Calculated properties

[HSE06 hybrid DFT] SiO₂/4H-SiC(112̄0), added C atom (bonded to 1 C at 1.31 Å and 2 Si at 1.83 Å; 7.3 Å into the 4H-SiC from the interface) at interstitial C (charge +1; spin moment 1 μB; 7.3 Å into the 4H-SiC from the interface) in a stack (remark: one small model of the interface): intrinsic-atomic-orbital (IAO) charge of C (ground state) = -0.49 e